Crystal; Space group; Case; Functional; Remark; Result
calcium magnesium silicide; Pnma; H at an interstitial site; DD-RSH-CAM; further charges may be stable; "transition level above valence band (+1/-1) 0.02 eV; transition level below conduction band (+1/-1) 0.18 eV"
Nb3SBr7; P3m1; O on Br's site, site 3d at 0.83 0.17 0.73; r2SCAN+rVV10 with HSE06 band edges; -; "unpaired electrons (charge +1) 0.00; unpaired electrons (charge 0) 1; unpaired electrons (charge -1) 0.00"
YAlTeO6; P-31c; self-trapped hole; DFT (r2SCAN); -; "trapping energy 0.84 eV; level above valence band 2.13 eV; distortion energy 1.29 eV; hopping barrier 0.22 eV"
Ni3Ta2S8; Pbam; Ni on the Ta site, at the chemical potential limit most favorable to the defect; r2SCAN with HSE06 band edges; -; "formation energy with Fermi level at valence band top (charge +1) 1.36 eV; formation energy with Fermi level at valence band top (charge 0) 1.65 eV; formation energy with Fermi level at valence band top (charge -1) 2.58 eV; formation energy with Fermi level at valence band top (charge -2) 4.11 eV"
alpha-quartz silicon dioxide; P3221; Al substituting for Si neighboring F substituting for O; hybrid DFT (HSE06); -; "transition level above valence band (+1/0) 0.09 eV; transition level below conduction band (+1/0) 7.70 eV; transition level above valence band (0/-2) 6.72 eV; transition level below conduction band (0/-2) 1.06 eV"
Cu2YO4(211) surface; I41/a; Cu-terminated, with O beneath, from the bulk band edges; hybrid DFT (HSE06); -; ionization potential 5.83 eV
tungstenite (tungsten disulphide); P63/mmc; Cl substituting for S neighboring Nb substituting for W; DFT (r2SCAN); -; "lowest energy found relative to the nearest pair (charge 0, 3.96 Å apart) 0.33 eV; lowest energy found relative to the nearest pair (charge 0, 4.6 Å apart) 0.56 eV; lowest energy found relative to the nearest pair (charge 0, 5.06 Å apart) 0.35 eV"
SrPtCuGa2; P4/nmm; (001) surface, ending in Ga over 2 Cu; DFT (r2SCAN); -; work function 4.41 eV